DFT results

Formula & Symmetry & Theory & Result \\
\hline
YScB$_2$O$_6$ & R$\bar{3}$, #148 & DFT-r2SCAN & formation energy -3.31 eV/atom \\
Ac$_2$BaSeF$_6$ & P$\bar{3}$m1, #164 & r2SCANh & calculated least direct gap 4.63 eV; density 6.94 g/cm³; energy above competing phases 20 meV/atom \\